Calculated properties

HSE06 ΔSCF run on SiO₂ layer on the (110) surface of silicon, mean line of the regular Si atoms inside the amorphous SiO2 in a stack (remark: one small model of the interface; the frozen core made Si's shifts 12% too large in test molecules; includes this model's interface dipole) finished: Si 2p binding energy shift relative to the average inside the Si layer = 3.90 eV